DFT results

Within MACE-MPA-0+D3(BJ) (machine-learned potential), S5 Se1 Sn2 Ti1 (P3m1) is found to have a C44 of 10.55 GPa and a Hill-averaged Poisson ratio of 0.245.